With DFT (PBE), we obtain for a neutral O vacancy (4-fold site) in Bi2 Fe1 O6 Ru1 (R3) (30-atom supercell, elemental reference states) (remark: not the ground state; doubtful) an E_f of 2.96 eV.
With PET-OMat-S+D3(BJ) (machine-learned potential), we obtain for a neutral Se vacancy (site 2 of 3) in Ga8 S2 Se3 Te3 (P3m1) (48-atom supercell, elemental reference states) an E_f of 3.01 eV.
With DFT-LDA, we obtain for a neutral Se vacancy (site 1 of 4) in Mo1 Se8 W3 (P-6m2) (36-atom supercell, elemental reference states) (remark: doubtful: it includes the strain energy of another functional's geometry) an E_f of 3.25 eV.
Calculations on a neutral native N interstitial in B1 C2 N1 (P2221) (in-plane strain: -0.8% biaxial, plane: (010), cell size: 64 atoms, μ_i = μ_i(pure element)) with SevenNet-0 (machine-learned potential) yield an E_f of 5.13 eV.
Calculations on a neutral Ag vacancy in Ag1 Cu1 In2 S4 (P-4m2) (32-atom supercell, elemental reference states) with r2SCAN+D3(BJ)-ATM yield an E_f of 0.68 eV.
Calculations on a neutral native N interstitial in C1 N1 Ti2 (Pmm2) (32-atom supercell, elemental reference states) with DFT (PBE) yield an E_f of -0.18 eV.
Calculations on a neutral Se-on-S antisite defect (site 3 of 3) in S3 Se1 Zr2 (P3m1) (24-atom supercell, elemental reference states) with PET-OMat-S (machine-learned potential) (remark: doubtful: it includes the strain energy of another functional's geometry) yield an E_f of 0.39 eV.
Calculations on a neutral native S interstitial in antifluorite sodium sulphide (supercell of 48 atoms, under sulfur-rich conditions) with PBE+D3(BJ) (remark: doubtful: it includes the strain energy of another functional's geometry) yield an E_f of 0.60 eV.